Computed values

r2SCAN meta-GGA gives Hg3SSe2 in P3m1 (remark: without LO-TO splitting) an ω_max(Γ) of 265 cm-1.
r2SCAN meta-GGA predicts that GaAl3N3As in Pm, no. 6 (+1.6% [100] uniaxial strain) has an atomic volume of 13.3 Å³/atom.
SOGGA predicts that Cd2GeSiBi4 in I-4 has an atomic volume of 33.2 Å³/atom.
DFT (PBEsol) predicts that WMoRhPt in Pmmm, no. 47 has an incompressibility of 315 GPa.